DFT results

PBEsol predicts that a (110)-oriented slab of MgScAu2 (about 9 Å thick, with Ag for the outermost Au) has a density of states within about 0.2 eV of the Fermi level of 0.630 states/eV per atom.

PBEsol predicts that the (11-20) face of hexagonal Ti4BiN2S (space group P-6m2) (8.0 Å film) has a density of states within about 0.2 eV of the Fermi level of 0.661 states/eV per atom.

HSE06 gives the (100) surface of Ta2WTiC4 (space group I-4m2) (6.6 Å film) a density of states within about 0.2 eV of the Fermi level of 0.291 states/eV per atom.

LDA gives orthorhombic titanium(III) oxychloride (TiOCl) (space group Pmmn) a density of states within about 0.2 eV of the Fermi level of 0.513 states/eV per atom.

r2SCAN gives the (100) surface of MnFe2Ni3 (space group C2/m) (7.4 Å film) a density of states within about 0.2 eV of the Fermi level of 0.805 states/eV per atom, a spin polarisation near the Fermi level of -56.99 % and a largest spin moment on one atom of 3.716 μB.

r²SCAN+SOC gives rhombohedral Zr3TaC2N2 (space group R-3m) a density of states within about 0.2 eV of the Fermi level of 0.288 states/eV per atom.

r2SCAN predicts that Ta2W3Mo2 (space group R-3m) has a density of states within about 0.2 eV of the Fermi level of 0.383 states/eV per atom.

HSE06+D3(BJ) gives a sheet of ZrTe2 (space group P63mc) (1 layer) a density of states within about 0.2 eV of the Fermi level of 0.162 states/eV per atom.

MS1 gives the (110) face of tetragonal Mg2La3In (space group P4/mmm) (8.3 Å film) a density of states within about 0.2 eV of the Fermi level of 1.171 states/eV per atom.

optB88-vdW gives orthorhombic Y2Rh2Zn (space group Immm) a density of states within about 0.2 eV of the Fermi level of 0.531 states/eV per atom.

PBEsol predicts that a (110)-oriented slab of Ta2NbRu2Cu (about 8 Å thick, with Ir for the outermost Ru) has a density of states within about 0.2 eV of the Fermi level of 0.731 states/eV per atom.

PBEsol gives a (111)-oriented slab of CoPt3 (about 11 Å thick, with Ti for the outermost Co) a density of states within about 0.2 eV of the Fermi level of 1.443 states/eV per atom, a spin polarisation near the Fermi level of -28.61 % and a largest spin moment on one atom of 2.044 μB.

PBEsol predicts that the (001) face of monoclinic Au2Ag3 (space group C2/m) (9.1 Å film) has a density of states within about 0.2 eV of the Fermi level of 0.318 states/eV per atom.

r²SCAN+SOC gives the (100) face of orthorhombic La3As2S (space group Immm) (8.5 Å film) a density of states within about 0.2 eV of the Fermi level of 0.500 states/eV per atom.

r2SCAN gives a (100)-oriented slab of Sc3SiN (about 9 Å thick (on the ordered crystal's own axes)) a density of states within about 0.2 eV of the Fermi level of 0.843 states/eV per atom.

rVV10 predicts that an ultrathin sheet of tetragonal Eu3Bi2S4F4 (space group I4/mmm) (2 layers) has a density of states within about 0.2 eV of the Fermi level of 2.235 states/eV per atom, a spin polarisation near the Fermi level of 91.87 % and a largest spin moment on one atom of 6.653 μB.

r2SCAN gives the (100) face of alpha-molybdenum monoboride (4.7 Å film) a density of states within about 0.2 eV of the Fermi level of 0.668 states/eV per atom.

HSEsol gives the (10-10) face of hexagonal dizirconium silicide (Zr2Si) (space group P-62m) (12.7 Å film) a density of states within about 0.2 eV of the Fermi level of 0.584 states/eV per atom.

r2SCAN gives tetragonal Pd4Au3Sn (space group I4/mmm) a density of states within about 0.2 eV of the Fermi level of 0.355 states/eV per atom.

v2-sregTM predicts that VPtGa (space group I4mm) has a density of states within about 0.2 eV of the Fermi level of 0.812 states/eV per atom and a mean Fermi velocity of 2.328 10⁵ m/s.

EV93 gives orthorhombic Hf5Zn (space group Cmmm) a density of states within about 0.2 eV of the Fermi level of 0.924 states/eV per atom.

r2SCAN gives the (11-20) face of hexagonal Zr4AlC2Sb (space group P-6m2) (5.0 Å film) a density of states within about 0.2 eV of the Fermi level of 0.586 states/eV per atom.

r2SCAN gives the (10-10) face of hexagonal MoCo5 (space group P-62m) (11.3 Å film) (remark: doubtful) a density of states within about 0.2 eV of the Fermi level of 1.053 states/eV per atom, a spin polarisation near the Fermi level of -29.99 % and a largest spin moment on one atom of 1.906 μB.

r2SCAN predicts that the (001) face of monoclinic VFe2Pt2 (space group C2/m) (8.5 Å film) (remark: doubtful) has a density of states within about 0.2 eV of the Fermi level of 0.737 states/eV per atom, a spin polarisation near the Fermi level of -43.13 % and a largest spin moment on one atom of 3.104 μB.

r²SCAN+rVV10 predicts that the (10-10) face of hexagonal Sc2ZnAl3 (space group P63/mmc) (4.6 Å film) (remark: doubtful) has a density of states within about 0.2 eV of the Fermi level of 0.891 states/eV per atom.

PBEsol gives the (010) face of monoclinic CaPtSi (space group P21/c) (5.7 Å film) a density of states within about 0.2 eV of the Fermi level of 0.479 states/eV per atom.

LDA gives an ultrathin sheet of trigonal GaAl3N3Sb (space group P3m1) (1 layer) (remark: doubtful) a density of states within about 0.2 eV of the Fermi level of 0.221 states/eV per atom.

HSEsol+SOC gives the (10-10) surface of CuGe (space group P63/mmc) (13.1 Å film) a density of states within about 0.2 eV of the Fermi level of 0.359 states/eV per atom.

PBEsol predicts that a (100)-oriented slab of Mg3Si2 (about 8 Å thick, with Zn for the outermost Mg) has a density of states within about 0.2 eV of the Fermi level of 0.324 states/eV per atom.

LDA gives the (001) face of orthorhombic ZrIr (space group Cmcm) (6.5 Å film) a density of states within about 0.2 eV of the Fermi level of 0.692 states/eV per atom.

HSE06 gives the (10-10) face of trigonal Ti5V7 (space group P-3m1) (8.6 Å film) a density of states within about 0.2 eV of the Fermi level of 0.871 states/eV per atom.

HISS predicts that the (10-10) surface of Zr2Ni4ZnAl (space group P-3m1) (7.0 Å film) has a density of states within about 0.2 eV of the Fermi level of 0.349 states/eV per atom.